Calculated properties

According to DFT (PBEsol), the (10-10) surface of Co2Pd (P-62m) (3.9 Å film) has a total magnetic moment per atom of 1.39 Bohr magnetons per atom.

At the r²SCAN+D3(BJ)+SOC level, V<sub>Zr</sub><sup>0</sup> (site 1 of 2) in HfPtTe<sub>8</sub>Zr<sub>2</sub> (P3m1) (36-atom cell) shows a near-Fermi-level density of states (DOS, window half-width ≈ 0.4 eV) of 0.375 states/eV per atom.

According to r2SCAN meta-GGA, neutral vanadium on the molybdenum site in V₂MoCr intermetallic (P4/mmm, tetragonal) (32 atoms per supercell) has a near-Fermi-level density of states (DOS, window half-width ≈ 0.4 eV) of 0.972 states/eV per atom.

According to PET-MAD-S 1.6+D3(BJ) (machine-learned potential), a two-dimensional (2D) nanosheet of ordered MoS<sub>0.5</sub>SeTe<sub>0.5</sub> (C2/m) (2 layers) has a cleaving energy of 0.46 J/m².

According to DFT (PBEsol), Co<sub>4</sub>Mn<sub>2</sub>Pt<sub>3</sub> (C2/m) has a mass density of 13.68 g/cm³, a mean nearest-neighbor separation of 2.513 Å, an a of 11.04 Å, a lattice parameter b of 3.647 Å, a c-axis lattice parameter of 5.913 Å and a lattice angle β of the conventional cell of 108.4 °.

At the MACE-MPA-0 (machine-learned potential) level, Co<sub>Mn</sub> in CuMn<sub>2</sub>S<sub>4</sub> (I4<sub>1</sub>/amd) (1 in 8) shows a substitution energy of 0.46 eV.

At the HSE06 hybrid DFT level, Ba substituting for Ra in Ra2LuSbO6 (Fm-3m) (12.5% Ba) shows a computed width of the largest electronic gap close to E<sub>F</sub> of 5.158 eV and a computed occupied-unoccupied gap of 5.158 eV.

According to DFT (PBEsol), Hf<sub>6</sub>N<sub>8</sub>NbZr (C2) has an average volume per atom of 11.3 A^3/atom.

At the HSE12 level, Ag<sub>Cu</sub> (4-fold site) in Cu<sub>3</sub>GaGe<sub>4</sub>Y<sub>2</sub> (C222) (1 in 9) shows a near-Fermi-level density of states (DOS, window half-width ≈ 0.4 eV) of 0.136 states/eV per atom.

At the MACE-MPA-0 (machine-learned potential) level, WZn<sub>3</sub>Zr<sub>4</sub> (P4/mmm) shows an average volume per atom of 18.7 A^3/atom.

According to rVV10, Rh<sub>Si</sub> in orthorhombic S<sub>2</sub>Si (Ibam) (10% Rh) has an a of 5.384 Å, a lattice parameter b of 9.558 Å, a c-axis lattice parameter of 5.739 Å, an average bond length at the dopant site (4 nearest neighbors) of 2.268 Å and a change in average atomic volume of 0.928 %.

At the PBEsol+DMFT level, an InV<sub>2</sub>(1 1 0) slab (I4/mmm) (4.5 Å film) shows a largest long-lived d-shell local moment in the paramagnetic state of 0.410 μ_B, a maximum equal-time d-shell moment of 1.947 μ_B and a quasiparticle mass enhancement of 1.448.

At the LDA (VWN) level, an Au<sub>4</sub>Ti(1 0 1) slab (I4/m) (16.9 Å film) shows a near-Fermi-level density of states (DOS, window half-width ≈ 0.2 eV) of 0.516 states/eV per atom.

At the PET-OMat-S (machine-learned potential) level, Ge<sub>Ga</sub> in AuGa<sub>2</sub>Se<sub>4</sub> (P-42m) (1 in 8) shows a substitution energy of 0.55 eV.

According to MACE-MPA-0 (machine-learned potential), CdO<sub>3</sub>Sn (R3c) has an arithmetic mean of the Voigt and Reuss shear moduli of 66.94 GPa, an isotropic Young's modulus in the Voigt–Reuss–Hill (VRH) scheme of 174.4 GPa, an elastic modulus C<sub>11</sub> of 273.7 GPa, an elastic modulus C<sub>12</sub> of 130.4 GPa, an elastic modulus C<sub>13</sub> of 96.53 GPa and an elastic modulus C<sub>33</sub> of 176.0 GPa.

According to DFT (PBEsol), Co<sub>4</sub>Cu<sub>5</sub>Ni<sub>4</sub>Ru (Pm) has a near-Fermi-level density of states (DOS, window half-width ≈ 0.4 eV) of 1.089 states/eV per atom, a spin polarization P close to the Fermi level of -40.27 %, a largest on-site spin moment of 1.693 μ_B and an E<sub>mix</sub> (ref. Co<sub>2</sub>Ni<sub>2</sub>Cu<sub>3</sub> and Co<sub>2</sub>Ni<sub>2</sub>Ru<sub>3</sub>, both R3m) of 33.81 meV atom⁻¹.

At the DFT-LDA level, Br<sub>2</sub>Cl<sub>4</sub>LuSc (C2) shows an E<sub>mix</sub> (ref. ScCl<sub>2</sub>Br and LuCl<sub>2</sub>Br, both C2/m) of 1.618 meV atom⁻¹.

At the HSE06 hybrid DFT level, a Co<sub>4</sub>CuPt<sub>5</sub>(1 0 1) slab (P4/mmm) (10.6 Å film) (remark: doubtful: it includes the strain energy of another functional's geometry) shows a surface energy σ of 1.73 J/m².

At the DFT (PBEsol) level, an ordered In<sub>0.5</sub>Al<sub>0.5</sub>Se(1 0 0) slab (P-1) (4.9 Å film) shows an EA of 3.73 eV.

At the HSE06 hybrid DFT level, an IrSb<sub>2</sub>Sc<sub>6</sub>(10-10) slab (P-62m) (6.6 Å film) shows a work function φ of 3.16 eV.

At the r²SCAN+D3(BJ)-ATM+SOC level, V<sub>Zn</sub><sup>0</sup> (site 4 of 4) in HgTe<sub>3</sub>Zn<sub>2</sub> (Pm) (24-atom cell) shows a computed width of the largest electronic gap close to E<sub>F</sub> of 0.705 eV and a computed occupied-unoccupied gap of 0.000 eV.

According to HISS, Al<sub>4</sub>Cu<sub>7</sub>Ga (P-1) has a near-Fermi-level density of states (DOS, window half-width ≈ 0.4 eV) of 0.170 states/eV per atom.

At the PET-OMat-S (machine-learned potential) level, a CeInPd<sub>2</sub>(10-10) slab (P6<sub>3</sub>/mmc) (8.0 Å film) shows a surface energy σ of 1.06 J/m².

According to v2-sregTM, a neutral N-on-C antisite (site 2 of 3) in Hf8C4N3 (C2/m) (30-atom cell) has a near-Fermi-level density of states (DOS, window half-width ≈ 0.4 eV) of 0.229 states/eV per atom.

At the r²SCAN+SOC level, a sheet of InAt3 (C2/m) (1 layer) shows a computed minimum direct energy gap of 1.195 eV.

At the r²SCAN+D3(BJ) level, Cd<sub>Ga</sub> in GaIn<sub>5</sub>Se<sub>5</sub>Te (P3m1) (1 in 4) shows an a of 4.054 Å, a c-axis lattice parameter of 25.14 Å, an average bond length at the dopant site (4 nearest neighbors) of 2.688 Å and a change in average atomic volume of 0.584 %.

According to DFT (PBEsol), a CoRh<sub>4</sub>(1 0 0) slab (C2/m) (11.4 Å film) has a work function φ of 4.97 eV.

According to r2SCAN meta-GGA, Zn substituting for Cd in CdCN2 (R-3m) (1 in 8) has an a of 3.510 Å, a c-axis lattice parameter of 14.47 Å, an average bond length at the dopant site (6 nearest neighbors) of 2.223 Å and a change in average atomic volume of -2.610 %.

At the rMGGAC level, Hf4CrN3 (P63/mmc) shows a near-Fermi-level density of states (DOS, window half-width ≈ 0.4 eV) of 0.376 states/eV per atom, a spin polarization P close to the Fermi level of 24.84 % and a largest on-site spin moment of 3.121 μ_B.

At the PET-OMat-S (machine-learned potential) level, Pb substituting for Li (site 1 of 2) in NaLi2InF6 (R3) (1 in 8) shows a substitution energy of 3.49 eV.

At the r2SCAN meta-GGA level, a Mo<sub>4</sub>Zr(1 0 0) slab (I4/m) (10.7 Å film) shows a mean nearest-neighbor separation of 2.661 Å, a distance between the top and bottom atomic planes of the slab of 9.370 Å and a smallest interatomic separation of 2.543 Å.

According to r2SCAN meta-GGA, a GaMgSc(10-10) slab (P6<sub>3</sub>/mmc) (4.1 Å film) has a surface energy σ of 1.57 J/m².